We ran WC on Ta3Ti2CN4 in P-6m2 (on the lattice of Ta3V2CN4) and found that its net moment is 0.00 μB/atom.

We ran hybrid DFT (HSE06) on LaOsH<sub>6</sub> in R-3m, no. 166 and found that its net moment is 0.12 μB/atom.

When V4Mn2Ir5Ru in I4/mmm is calculated with HISS, the net moment is 1.25 μB/atom.

We ran LAK on VPt2S5Se in P3m1 and found that its net moment is 0.11 μB/atom.

When FeRh<sub>2</sub>In in P4/mmm, no. 123 (under uniaxial strain of -4.5% in the [100] direction, other dimensions fixed) is calculated with N12, the net moment is 1.02 μB/atom.

We ran PBEsol+SOC on NaErSe<sub>2</sub> in R-3m, no. 166 and found that its net moment is 0.69 μB/atom.

When Co<sub>4</sub>AlIn<sub>2</sub>Ge in Pmmm, no. 47 (under biaxial strain of +1.5% in the (001) plane) is calculated with r2SCAN+rVV10, the net moment is 0.35 μB/atom.

We ran DFT (PBEsol) on PdNi<sub>4</sub> in I4/m, no. 87 and found that its net moment is 0.59 μB/atom.

We ran HLE17 on Au<sub>3</sub>AgNi<sub>2</sub> in P4/mmm, no. 123 and found that its net moment is 0.00 μB/atom.

When InFeB2O6 in R-3 is calculated with DFT-LDA (remark: not the ground state), the net moment is 0.50 μB/atom.

When RuNi<sub>8</sub> in I4/mmm, no. 139 is calculated with DFT (r2SCAN), the net moment is 0.86 μB/atom.

When perovskite gadolinium scandate (+1% [100] uniaxial strain) is calculated with DFT (PBEsol), the net moment is 1.40 μB/atom.